Calculated properties

## CoCrO4 (space group Cmcm)
r2SCAN+U results
ΔH_f: -1.6 eV atom⁻¹

## Cu₂Ti₅O₁₁ (space group P1), NM calculation
r2SCAN+U results
ΔH_f: -2.8 eV atom⁻¹

## Hf₂Zr₂WC₅ (space group P6₃/mmc)
DFT-PBEsol results
ΔH_f: -0.8 eV atom⁻¹

## ordered Cd₀.₂₅Zn₀.₇₅S (space group Pmn2₁)
r2SCAN+rVV10 results
ΔH_f: -0.9 eV atom⁻¹